Simulation summary

[r2SCAN meta-GGA] Si dangling bond backed by two O and one Si near the SiO2/Si(110) interface, 1.4 Å into the amorphous SiO2 from interface 1, total charge 0, reaction: Si• + NH3 → Si-NH2 + H (remark: one path at one site in one model; the released atom ends up bonded, not free; an end point may not be fully relaxed; the path dips below its end; not checked against measurements): energy difference between final and initial states, E_f − Ei = -0.51 eV